{"formula": "InTl2Se3", "sg": "No. 15", "xc": "r2SCAN+rVV10", "permittivity at 633 nm (ε1)": 4.8, "permittivity at 633 nm (ε2)": 14}